| formula | symmetry | case | method | result |
|---|---|---|---|---|
| wurtzite GaN | P63mc, No. 186 | Li dopant on a Ga site, charge -2, C3v symmetry, local vibrational mode: the 3rd highest of 7, 2-fold degenerate, in a phonon gap | r2SCAN meta-GGA | kinetic energy distribution (KED) fraction for the Li atom in the defect 0.57; proportion of the vibrational mode's kinetic energy carried by an N neighbour 2.02 Å away from the Li of the defect (greatest share of 3 such neighbours) 0.13; fraction of the mode's kinetic energy on an N atom 2.02 Å from the defect's Li (2nd largest fraction among 3 such atoms) 0.11; fraction of the mode's kinetic energy on an N atom 2.02 Å from the defect's Li (3rd largest fraction among 3 such atoms) 0.08 |
| zinc-blende InP | F-43m | C on P's site next to Sn on In's site, charge 0, C3v symmetry, local vibrational mode: the highest of 2, mainly a stretch of Sn-C | r2SCAN meta-GGA | kinetic energy distribution (KED) fraction for the C atom in the defect 0.95; fractional contribution to the mode kinetic energy from a Sn neighbour 2.20 Å away from the C of the defect 0.03; angle between ⟨111⟩ and the displacement of the defect C atom 0 degrees |
| 4H-SiC | - | P dopant on a C site paired with a P dopant on a Si site, 4H polytype, charge 0, Cs symmetry, local vibrational mode: the highest of 3, mostly of atoms other than the defect's P, in a phonon gap | r2SCAN meta-GGA | fractional contribution to the mode kinetic energy from a C neighbour 1.81 Å away from the P of the defect 0.31; fractional contribution to the mode kinetic energy from a C neighbour 1.82 Å away from the P of the defect 0.31; fractional contribution to the mode kinetic energy from a Si neighbour 2.56 Å away from the P of the defect 0.05; fractional contribution to the mode kinetic energy from a Si neighbour 2.55 Å away from the P of the defect 0.05; kinetic energy distribution (KED) fraction for the P atom in the defect 0.04 |